r2SCAN+rVV10 gives a single Ir adatom on bare Si(100), with buckled dimers (p(2×2)) (including any reaction with the surface) (remark: this method missed its lab check; an atom lies within the surface; it reacts with the surface, and a lower structure may well be missing) a binding energy against the free atom (positive if bound) of 6.35 eV.